Compound & Space group & System & Method & Remark & Result \\
\hline
Al1 Fe1 Mn2 & No. 216 & - & PBEsol & doubtful & magnetic moment 0.26 μB per atom \\
Ba2 Cu2 S1 Se1 Te1 & No. 8 & biaxially strained by +2% in the (001) plane & PBEsol & - & lowest optical phonon at the zone centre (negative if imaginary) 38.50 cm⁻¹ \\
Cd2SiGePAs3 & P1 & - & r2SCAN+D3(BJ)-ATM & - & electron effective mass 0.08 electron masses \\
Bi1 S2 Sc1 & No. 15 & - & PBEsol & - & calculated band gap 0.00 eV \\
Cd3 Mg3 S5 Te1 & No. 156 & - & SevenNet-0 (machine-learned potential) & - & lowest optical phonon at the zone centre (negative if imaginary) 22.29 cm⁻¹ \\
Ag4 Ca1 Pd1 & No. 216 & - & BLYP & - & density of states within about 0.2 eV of the Fermi level 0.286 states/eV per atom \\
K1 Sc1 Se2 & No. 166 & lattice parameters set to KScS₂ values & PBEsol & - & static dielectric constant 13.4 \\
Bi1 La1 Na2 S3 Te1 & No. 6 & +1% strain along the [001] axis, no transverse cell relaxation & r2SCAN+rVV10+SOC & - & energy relative to the unstrained cell 0.611 meV/atom; uniaxial stress, positive in tension 0.731 GPa \\
Al2 Fe1 Ir2 Ni1 Ti2 & No. 115 & - & LDA & doubtful: it includes the strain energy of another functional's geometry & formation energy -0.81 eV per atom \\
Al1 C1 Hf1 Zr1 & No. 164 & - & r2SCAN+D3(BJ)-ATM & - & density of states within about 0.2 eV of the Fermi level 0.301 states/eV per atom \\
As1 In4 N2 P1 & No. 156 & - & SCAN & - & density of states within about 0.2 eV of the Fermi level 0.090 states/eV per atom \\
Br3 Cl1 Lu2 S4 Sc2 & No. 42 & - & rVV10 & - & volume 26.3 Å³ per atom \\